First-principles data

compound & space group & case & functional & remark & result \\
\hline
(001) Ca$_{8}$PtIn$_{2}$ surface & No. 12 & 6.7 Å film & DFT-HSE06 & - & average DOS within approximately ±0.2 eV of the Fermi level 0.867 states/eV per atom \\
(11$\bar{2}$0) InGa$_{4}$Bi surface & No. 191 & 9.5 Å film & DFT-r2SCAN & doubtful & average DOS within approximately ±0.2 eV of the Fermi level 0.349 states/eV per atom \\
(110) MgHfNiZn surface & No. 216 & 4.4 Å film & HISS+SOC & doubtful & average DOS within approximately ±0.2 eV of the Fermi level 0.531 states/eV per atom \\
(100) HfFe$_{4}$Ge$_{2}$ surface & No. 136 & 6.9 Å film & DFT-HSE06 & - & average DOS within approximately ±0.2 eV of the Fermi level 0.329 states/eV per atom; spin polarization near the Fermi level -44.27 %; max. atomic spin moment m$_{s}$ 3.090 μ_B \\
MnNiN$_{2}$ & No. 122 & - & HSEsol & - & average DOS within approximately ±0.2 eV of the Fermi level 0.613 states/eV per atom \\
(100) Ta$_{2}$WB$_{2}$ surface & No. 127 & 9.1 Å film & vdW-DF3-opt1 & - & average DOS within approximately ±0.2 eV of the Fermi level 0.535 states/eV per atom \\
Zr$_{3}$In & - & film, in (0001) orientation,, about 10 Å thick, with Pb for the outermost In & v2-sregTM & - & average DOS within approximately ±0.2 eV of the Fermi level 1.272 states/eV per atom \\
(100) LaPtAuAl$_{5}$ surface & No. 44 & 8.3 Å film & DFT-r2SCAN & doubtful & average DOS within approximately ±0.2 eV of the Fermi level 0.395 states/eV per atom \\
(100) CrB-type YGe surface & No. 63 & 4.2 Å film & DFT-HSE06 & - & average DOS within approximately ±0.2 eV of the Fermi level 0.374 states/eV per atom \\
La$_{3}$AuAl$_{3}$Si$_{2}$ & No. 189 & - & HISS & - & average DOS within approximately ±0.2 eV of the Fermi level 0.360 states/eV per atom \\
NbRh & Pmma & (100) surface, 6.8 Å film & DFT-HSE06 & - & average DOS within approximately ±0.2 eV of the Fermi level 0.903 states/eV per atom \\
Mn$_{4}$FeAl$_{5}$ & No. 123 & - & DFT-PBEsol & - & average DOS within approximately ±0.2 eV of the Fermi level 0.723 states/eV per atom; spin polarization near the Fermi level -21.29 %; Hill-averaged shear modulus G$_{H}$ 71.05 GPa; E$_{Hill}$ 181.1 GPa; C11 279.0 GPa; C12 76.95 GPa \\
(001) Hf$_{2}$Ta$_{3}$ surface & No. 12 & 14.5 Å film & LDA (VWN) & - & average DOS within approximately ±0.2 eV of the Fermi level 1.243 states/eV per atom \\
(110) Ca$_{3}$Pd$_{2}$Ag surface & No. 123 & 5.0 Å film & DFT-PBEsol & - & average DOS within approximately ±0.2 eV of the Fermi level 0.410 states/eV per atom \\
PdAgSn$_{2}$ & No. 164 & - & DFT-HSE06 & - & average DOS within approximately ±0.2 eV of the Fermi level 0.300 states/eV per atom; mean Fermi velocity ⟨v$_{F}$⟩ 11.61 10⁵ m/s \\
Ta$_{2}$VW$_{3}$ & No. 123 & - & r²SCAN+SOC & - & average DOS within approximately ±0.2 eV of the Fermi level 0.794 states/eV per atom \\
Hf2Co3Ge & - & (10-10) film, about 9 Å thick (on the ordered crystal's own axes) & DFT-PBEsol & - & average DOS within approximately ±0.2 eV of the Fermi level 1.020 states/eV per atom \\
(11$\bar{2}$0) CrMoCN surface & No. 164 & 4.1 Å film & DFT (LDA) & - & average DOS within approximately ±0.2 eV of the Fermi level 0.780 states/eV per atom \\
PdNiSn4 & P21/c & (010) surface, 10.4 Å film & DFT-r2SCAN & doubtful: the cells may differ in a second way, such as a distortion that only some of them made, so their differences needn't come from the stated change & average DOS within approximately ±0.2 eV of the Fermi level 0.362 states/eV per atom \\
Ca$_{2}$Cu$_{2}$AsSb & No. 187 & - & r²SCAN+rVV10 & - & average DOS within approximately ±0.2 eV of the Fermi level 0.135 states/eV per atom \\
Ca2Cu4SiGe & P-3m1 & - & PBEsol+D3 & - & average DOS within approximately ±0.2 eV of the Fermi level 0.357 states/eV per atom \\
ordered Ta$_{0.5}$Nb$_{0.5}$Co & No. 11 & - & DFT-HSE06 & - & average DOS within approximately ±0.2 eV of the Fermi level 0.307 states/eV per atom \\
TaAu & - & film, in (101) orientation,, about 12 Å thick ({111} on the underlying cubic axes) & DFT-HSE06 & - & average DOS within approximately ±0.2 eV of the Fermi level 0.520 states/eV per atom \\
(001) NiCuAl surface & No. 63 & 9.5 Å film & DFT (LDA) & - & average DOS within approximately ±0.2 eV of the Fermi level 0.435 states/eV per atom \\